Simulation summary

| compound | space group | case | method | remark | substitution energy [eV] |
|---|---|---|---|---|---|
| La5Ru2Zn | Fmmm | Ba substituting for La (3-fold site), 1 in 20 | HSE06 | doubtful: it includes the strain energy of another functional's geometry | 0.76 |
| Ca6Sn2NS | Fm-3m | In substituting for Sn, 1 in 8 | PBEsol | doubtful | 1.04 |
| orthorhombic Ca2Ir4InGe3 | C222, No. 21 | substitutional Pt impurity at the Ir site (Pt_{Ir}) (site 1 of 3), substituted fraction x = 1/12 | r²SCAN+rVV10 | - | -0.25 |
| cubic NaPbIrH6 | F-43m, No. 216 | substitutional Mn impurity at the Ir site (Mn_{Ir}), substituted fraction x = 1/4 | HSE06 | doubtful: it includes the strain energy of another functional's geometry | 3.42 |
| layered lithium niobite | - | substitutional Ga impurity at the Nb site (Ga_{Nb}), substituted fraction x = 1/8 | r²SCAN | - | 5.09 |
| orthorhombic Sr2HfPt4Ge3 | C222, No. 21 | substitutional Ir impurity at the Pt site (Ir_{Pt}) (site 1 of 3), substituted fraction x = 1/12 | r²SCAN | - | 0.29 |
| antiperovskite Ni3ZnC | - | substitutional Mg impurity at the Zn site (Mg_{Zn}), substituted fraction x = 1/8 | r²SCAN | - | -0.63 |
| monoclinic TiMo3S7Se | Pm, No. 6 | substitutional Te impurity at the S site (Te_{S}) (site 6 of 7), substituted fraction x = 1/28 | rVV10 | - | 1.47 |
| rhombohedral InRhF6 | R-3, No. 148 | substitutional Mn impurity at the Rh site (Mn_{Rh}), substituted fraction x = 1/4 | BEEF-vdW | - | -3.48 |
| hexagonal SrHf3As4 | P6_3/mmc, No. 194 | substitutional Zr impurity at the Hf site (Zr_{Hf}) (site 2 of 2), substituted fraction x = 1/18 | SG4 | doubtful: it includes the strain energy of another functional's geometry | -0.27 |
| NbGe2 | P3212 | Mg substituting for Ge, 1 in 18 | MACE-MPA-0 (machine-learned potential) | - | 0.49 |
| montroydite (HgO) | Pnma | Bi substituting for Hg, 1 in 16 | r²SCAN+D3(BJ) | doubtful | -0.51 |
| rhombohedral Ga3Al4P2As5 | R3m, No. 160 | substitutional Se impurity at the As site (Se_{As}) (site 1 of 5), substituted fraction x = 1/15 | PBEsol | - | 0.44 |
| tetragonal CuAsO4 | I-4, No. 82 | substitutional Au impurity at the Cu site (Au_{Cu}), substituted fraction x = 1/4 | r²SCAN | - | 0.89 |
| trigonal NbWCo4 | P-3m1, No. 164 | substitutional Zr impurity at the Nb site (Zr_{Nb}), substituted fraction x = 1/6 | PET-OMAD-S (machine-learned potential) | - | -0.35 |
| rhombohedral Al4Zr2C5 | R-3m, No. 166 | substitutional B impurity at the C site (B_{C}) (next to 5 Al), substituted fraction x = 1/15 | PET-MAD-S 1.6 (machine-learned potential) | - | 2.47 |